Simulation summary

Compound, Space group, Method, Remark, Result
Au4InSb3, Cmmm, SCAN, doubtful: it includes the strain energy of another functional's geometry, energy of formation -0.18 eV/atom
PbTiO3 (lead(II) titanate), R3c, TASK, -, theoretical band gap 2.97 eV